formula	space group	system	functional	theoretical bandgap [eV]
AgAlSiTe4	I-4	-	HSE06 hybrid DFT	2.0
LaYTa2O8	C2	-	HSE06 hybrid DFT	5.6
HgZnSeTe (11-20) surface	P3m1	6.4-Å-thick slab	HISS	2.4
CaAg2SiSe4	I222	-	HSE06 hybrid DFT	1.0
SrMgZnGa2	I-4m2	(100) surface, 8.7 Å film	HSE12s	0.0
FrGaSSe (100) surface	P-1	5.5-Å-thick slab	HLE16	3.3
AgZn4 (001) surface	C2/m	11.6-Å-thick slab	HSEsol	0.0
IrRh2NiAl4	R-3m	(10-10) surface, 6.0 Å film	HISS	0.0